Task: estimate the rev-vdW-DF2 result for the reaction Ni(CH3CH(CH3)NC(CH2)NCH(CH3)CH3)(iPr-amd)* → Ni(iPr-amd)* + CH3CH(CH3)NC(CH2)NCH(CH3)CH3* on Ni/Si-terminated NiSi(111) (iPr-amd: N,N'-diisopropylacetamidinate) (remark: this method missed its lab check; the barrier may be far too high, as the path may not begin at the reactant's lowest pose).
Answer: activation energy (E_a) relative to the adsorbed reactant state 0.70 eV